First-principles data

| formula | symmetry | theory | result |
|---|---|---|---|
| trigonal zirconium nitride (Zr8N9) | P-3m1, #164 | DFT-r2SCAN | density ρ 6.84 g/cm³; cohesive energy of the solid 7.03 eV/atom; electronic density of states at the Fermi level N(E_F) 0.229 per eV per atom |
| quadruple perovskite Ti4Cu3SrO12 | - | DFT-HSE06 | theoretical band gap 3.3 eV |